Crystal  Symmetry  Functional  Remark  Energy of formation [eV per atom]
Hf2SnS2Se4  P3m1  LDA  doubtful: it includes the strain energy of another functional's geometry  -1.08